Computed values

* bare Ru(0001) surface, tricarbonyl(trimethylenemethane)ruthenium adsorbed on a full inhibitor layer of hexafluoroacetylacetone (enol) (bound by Hhfac → C5HO2F6* + ½ H2; 2.5 per nm²), 1.57 nm² of surface per supercell: r2SCAN+rVV10 shortest distance from the molecule's H to an inhibitor's F 2.38 angstrom, vertical position of the precursor's Ru atom relative to the topmost non-hydrogen atom of the unperturbed layer, positive above 1.9 angstrom, sum of the Bader net atomic charges over the adsorbed molecule 0.02 e